## monoclinic Hf2Zr2S7Te (space group Pm, monoclinic), chlorine on the sulfur site (Cl_S) (site 3 of 7), 1 in 14
LDA results
remark: doubtful: it includes the strain energy of another functional's geometry
ΔE_sub: -0.37 eV